Simulation summary

At the r2SCAN+rVV10 level, WCl5 adsorbed on fluorinated monoclinic HfO2(001), with 7.6 bridging F per nm² (coverage 0.95 per nm², intact) (remark: one of several forms of this termination; the surface is metastable, as it has a lower form) shows a shortest Cl-Hf bond length between adsorbate and surface of 2.55 Å, a shortest W-O bond length between adsorbate and surface of 1.89 Å and a largest adsorption-induced change in W-Cl bond length of 0.380 Å.